Calculated properties

[HSE06] hafnium zirconium bismuth phosphide Hf3ZrBi2P2 (#156): density of electronic states g(E) within roughly 0.2 eV on either side of the Fermi level = 0.214 states/eV per atom
[r²SCAN] intermetallic FePt8(100) surface (#139), 8.3 Å slab: nearest-neighbor distance averaged over all atoms = 2.674 angstrom, film thickness measured between the outermost atomic centers = 6.787 angstrom, shortest interatomic distance d_min = 2.632 angstrom
[r2SCAN+SOC] AgIBr2 (#12), zinc dopant on a silver site, 1 of 8 replaced (remark: doubtful: it includes the strain energy of another functional's geometry): energy of substitution = -0.47 eV
[BLYP] pseudobrookite Sc2TiO5(001) surface, 20.0 Å slab (remark: doubtful: it includes the strain energy of another functional's geometry): surface energy σ = 1.07 J/m^2
[B1WC] silver thallium iodide AgTlI2 (#140), neutral iodine self-interstitial, 32 atoms per supercell: calculated maximum gap around the Fermi energy = 1.181 eV, calculated HOMO-LUMO gap = 1.181 eV, net spin magnetisation per cell = 1 μ_B, maximum spin magnetic moment on a single atom = 0.316 μ_B
[SevenNet-0 (machine-learned potential)] intermetallic ZrV2Ru3(110) surface (#123), 8.4 Å slab: surface energy σ = 1.57 J/m^2
[LDA] HfNb2Si2C5 (#8), yttrium dopant on a niobium site (site 1 of 2), 1 of 6 replaced: density of electronic states g(E) within roughly 0.4 eV on either side of the Fermi level = 0.336 states/eV per atom
[PET-MAD-S 1.6 (machine-learned potential)] intermetallic Ti2PdZn(100) surface (#139), 5.8 Å slab: surface energy σ = 1.89 J/m^2
[r²SCAN] Na2In2GeSe6 (#9): unit cell dimension a = 12.75 angstrom, b = 8.262 angstrom, unit-cell parameter c = 12.94 angstrom
[r²SCAN] Zr5Ge3N (#193), boron dopant on a nitrogen site, 1 of 4 replaced: energy of substitution = 2.80 eV
[HSE06] CsClF6(11-20) surface (#148), 3.9 Å slab: calculated energy gap = 4.31 eV
[HSE06] intermetallic Ti2V2Mn(101) surface (#139), 11.8 Å slab (remark: doubtful: it includes the strain energy of another functional's geometry): surface energy σ = 2.78 J/m^2
[HSE06] intermetallic Y4RuIr2(0001) surface (#166), 15.5 Å slab: WF = 2.82 eV
[HSE06] TiGeO4(001) surface (#14), 7.4 Å slab: calculated lowest direct bandgap = 3.541 eV
[r²SCAN] Hf5Zr3S4 (Cm): average distance d_avg from Hf to the 3 nearest atoms = 2.629 angstrom, average distance d_avg from Zr to the 3 nearest atoms = 2.643 angstrom
[SevenNet-0 (machine-learned potential)] Al8C3N4 (#166), tantalum dopant on an aluminum site (next to 3 C), 1 of 24 replaced: energy of substitution = -0.83 eV